Calculated properties

[DD-PBE0 on HSE06 geometries] 4H-SiC (space group P63mc), Mg on Si's site next to vanadium (V, which isn't a vacancy) on Si's site, 4H polytype, charge +1, spin 1, on the hexagonal site of Si and the quasi-cubic site of Si, about Cs symmetry, nucleus: Mg with 4 C at 2.09 to 2.16 Å, part of the defect, 2.12 Å from the atom with the most spin: C_Q(²⁵Mg) = -8.73 MHz, Voronoi spin population of the atom = 0.096 electrons
[r²SCAN on HSE06 geometries] IGZO (space group P2/m), nearest-neighbor Li_Zn–Mg_Zn pair, Ga and Zn ordered in rows, charge 0, spin 1/2, about C1 symmetry, nucleus: Mg with 5 O at 1.97 to 2.17 Å, part of the defect, 4.1 Å from the atom with the most spin: C_Q(²⁵Mg) = -2.54 MHz, Voronoi spin population of the atom = 0.000 electrons